## the reaction SiF2N(CH3)2* → SiFN(CH3)2* + F* on Si-terminated C54-TiSi2(111)
rev-vdW-DF2 results
remark: not checked against measurements
ΔE_rxn (species adsorbed separately): 0.81 eV

## Ru (0001), bare, reaction [C4H7O]* + Ru(chd)(CO)3 → [C4H7O]Ru(chd)(CO)2* + CO (Ru(chd)(CO)3 = tricarbonyl(1,3-cyclohexadiene)ruthenium) at a full inhibitor layer of butanal (bound by butanal → C4H7O* + ½ H2; 3.8 per nm²), less one molecule per cell,, A = 1.57 nm² per cell
optB88-vdW//r2SCAN+rVV10 results
remark: not checked against measurements; a spectator ligand has slipped on or left its metal
ΔE_rxn (separated reactants → adsorbed products): -0.98 eV
ΔE_rxn (separated reactants → separated products): -0.73 eV

## decomposition SiH3I* → SiH3* + I* over Ni-terminated δ-Ni2Si(100), indexed with b < a < c
optB88-vdW//rev-vdW-DF2 results
remark: not checked against measurements
ΔE_rxn (species adsorbed separately): -0.84 eV

## *CH3CH(CH3)OH → *CH3CH(CH2)OH + *H over Ni(111)
rev-vdW-DF2 results
remark: not checked against measurements
ΔE_rxn (species adsorbed separately): 0.15 eV